Calculated properties

TASK gives an oxygen vacancy near the a-Al₂O₃/β-Ga₂O₃(2̄01) interface (3.7 Å into the amorphous Al2O3 from interface 1, at a site bonded to 3 Al) (remark: one site in one model; shallow levels aren't counted; a lower structure may be missing) a stable charge with the Fermi level at the VBM of β-Ga₂O₃ of 2 e and a preferred charge state for Fermi level at CBM (β-Ga₂O₃) of 0.00 e.